First-principles data

K2LiNp2S6 (C2/m) by r²SCAN+rVV10 → VB1–VB2 splitting in the spin channel of the VBM 0.26 eV
Cs2AgAmBr6 (Fm-3m) by r²SCAN+rVV10 → VB1–VB2 splitting in the spin channel of the VBM 0.05 eV
TlTcH2Cl8 (C2/m) by r²SCAN+rVV10 → VB1–VB2 splitting in the spin channel of the VBM 0.47 eV
La2NiO4 (P42/ncm) by r²SCAN+U → VB1–VB2 splitting in the spin channel of the VBM 0.00 eV